Task: estimate the r²SCAN-L result for orthorhombic Fe5Ir (Cmmm, #65) (at 2.5 GPa).
Answer: DOS within ~0.2 eV of E_F 0.692 states/eV per atom, near-E_F spin polarization 26.07 % and highest spin moment of any atom 2.626 Bohr magnetons

Task: estimate the vdW-DF3-opt1 result for orthorhombic CI2Se4 (Pna21, #33) (at 2 GPa).
Answer: calculated band gap 1.2 eV

Task: estimate the PBEsol result for Cd5S2SeTe2 (R-3m).
Answer: DOS within ~0.2 eV of E_F 0.231 states/eV per atom

Q: What does HSE06 give for cubic Pb2HfZrO6 (Fm-3m, #225) (fixed Pb2HfTiO6 cell)?
A: The calculated lowest direct band-gap energy E_dir is 3.476 eV and the reciprocal of the direction-averaged inverse hole effective mass is 0.425 m₀.

Task: estimate the PBEsol result for AlVTa2O8 (I-4) (remark: doubtful).
Answer: conduction-band effective mass 2.23 m₀

Task: estimate the TASK result for Rb2CsNbO4 (I-42m) (+4.5% shear strain between [001] and [100]).
Answer: calculated band gap 6.4 eV

Task: estimate the MACE-MPA-0 (machine-learned potential) result for monoclinic CsRbAgAs (P21/m, #11).
Answer: E_f -0.4 eV/atom

Q: What does PBEsol give for rhombohedral ScCu3AlO6 (R3m, #160)?
A: The E_f is -1.7 eV/atom.

Q: What does r2SCAN give for trigonal Fe2In3 (P-3m1, #164)?
A: The net spin moment is 1.0 μB/atom.

Q: What does RPA@PBEsol give for hexagonal WNi7 (P-6m2, #187) (remark: doubtful: it includes the strain energy of another functional's geometry)?
A: The E_f is 0.0 eV/atom.

Task: estimate the TASK result for C7H8N4S (P21).
Answer: calculated lowest direct band-gap energy E_dir 3.328 eV

Q: What does PBEsol give for rhombohedral Sb4MnSe8 (R-3m, #166) ((0001)-plane biaxial strain: +2.4%)?
A: The lattice parameter a is 7.970 Å, the lattice constant c is 18.11 Å, the density is 5.869 g/cm3, the mean nearest-neighbor separation is 2.710 Å, the smallest first-neighbour distance of antimony is 2.818 Å and the maximum distance from Sb to its first-shell neighbors is 2.905 Å.

Q: What does PBEsol give for triclinic SrCaTi4O10 (P1, #1) (remark: doubtful)?
A: The conduction-band effective mass is 1.26 m₀.

Q: What does r2SCAN give for orthorhombic PdSn3 (Pmmn, #59) ((001)-plane biaxial strain: -0.5%) (remark: doubtful: the k-mesh, or the interpolation on it, may be too coarse)?
A: The DOS within ~0.2 eV of E_F is 0.447 states/eV per atom.

Task: estimate the r2SCAN result for tetragonal IrPt8 (I4/mmm, #139).
Answer: calculated band gap 0.0 eV

Q: What does TM give for cubic Ca2ScBiO6 (Fm-3m, #225) (remark: doubtful)?
A: The conduction-band effective mass is 0.39 m₀.

Task: estimate the PBEsol result for trigonal HfMn3Zn8 (P3m1, #156).
Answer: E_f 0.0 eV/atom

Q: What does r2SCAN give for ScInAl2N4 (P4/mmm) (remark: doubtful)?
A: The reciprocal of the direction-averaged inverse hole effective mass is 0.568 m₀.

Q: What does rev-vdW-DF2 give for monoclinic Y3ScBi4O12 (Pm, #6)?
A: The reciprocal of the direction-averaged inverse hole effective mass is 1.406 m₀.

Q: What does PBEsol+D3(BJ) give for cubic NaAg2AlF6 (Fm-3m, #225) (at 4.5 GPa)?
A: The reciprocal of the direction-averaged inverse hole effective mass is 3.237 m₀.

Task: estimate the HSE06 result for monoclinic Ca2Ti2SnO8 (C2/m, #12) (-3% strain applied along the [001] axis) (remark: doubtful).
Answer: reciprocal of the direction-averaged inverse hole effective mass 2.425 m₀

Task: estimate the GFN1-xTB (tight binding) result for hexagonal boron monophosphide (P63/mmc, #194) ((0001)-plane biaxial strain: -0.75%) (remark: doubtful).
Answer: conduction-band effective mass 0.26 m₀
Experimentally, unstrained BP (zincblende, F-43m) has an electron mass of 0.67 m_e (300 K).

Q: What does MACE-MPA-0 (machine-learned potential) give for YTaN2 (P3m1) (P3m1 order with 38% unlike pairs)?
A: The bulk elastic modulus is 256 GPa.

Q: What does PBEsol give for tetragonal IrCoGa2 (P4/mmm, #123)?
A: The E_f is -0.4 eV/atom.